First-principles data

Formula, Functional, Remark, Result
CuAu (101)/dinickel boride (101) stack, r2SCAN+rVV10, -, work of separation 3.28 J/m2; work of adhesion Wad (at most 2γ_metal) 2.81 J/m2; Young contact angle θY 0 deg; separation between the metal and substrate slabs 1.71 Å
AgMg(110) on TiSi(001) (FeB structure), r2SCAN+rVV10, -, work of separation 1.84 J/m2; work of adhesion Wad (at most 2γ_metal) 1.84 J/m2; Young contact angle θY 47 deg; separation between the metal and substrate slabs 2.09 Å
vanadium disilicide on top of cadmium sulfide (0001), r2SCAN, -, γ_int 1.25 J/m2
ScAlN₂ (010) [Pmc2₁] [wurtzite (10-10)]/hafnium germanate (001) [I4₁/a] interface, r2SCAN+rVV10, -, work of separation 1.61 J/m2; closest atomic contact across the interface 1.93 Å; interfacial dipole -1.36 eV
palladium antimonide on top of gallium nitride (0001), r2SCAN, -, γ_int 1.63 J/m2
"I-42d AgInS2(110) on P-4m2 InGaAs2(112) [zincblende (110)], fit 2", r2SCAN+rVV10, not checked against measurements, valence band offset of the film with respect to the substrate -0.65 eV; conduction band offset of the film with respect to the substrate -0.10 eV
neodymium monotelluride (100) [Fm3̄m]/titanium digermanide (111) [Fddd] interface, r2SCAN+rVV10, -, work of separation 1.30 J/m2; closest atomic contact across the interface 2.85 Å; contact potential difference V_CPD -1.49 eV
"crystalline Ag₃Re on a-HfO₂, with 2 interfacial O atoms per nm²", r2SCAN, a learned potential made the glass, work function Φ of the detached electrode 5.213 eV; work of separation with slabs frozen at the interface geometry 1.690 J/m2